At the DD-PBE0 on HSE06 geometries level, Cr on Al's site in wurtzite AlN (space group P63mc) (charge +1, spin 1, about C3v symmetry, nucleus: Al with 4 N at 1.88 to 1.92 Å, 4.95 Å from the atom with the most spin) (remark: the isotropic part lacks core polarization) shows a ²⁷Al Fermi contact coupling A_iso of 0.18 MHz and an axial part b of the aluminum-27 hyperfine interaction (A∥ = A_iso + 2b) of 0.16 MHz.